Calculated properties

## Ga7AlN6P2 (space group Cm), neutral Al-on-Ga antisite (site 6 of 7), 32-atom cell, from the pure elements
PET-OMat-S (machine-learned potential) results
defect formation energy: -1.15 eV

## La2RhNiB2N2 (space group P-4m2, no. 115), neutral point defect V(Ni), 32-atom supercell, elemental reference states
MACE-MPA-0 (machine-learned potential) results
defect formation energy: 1.49 eV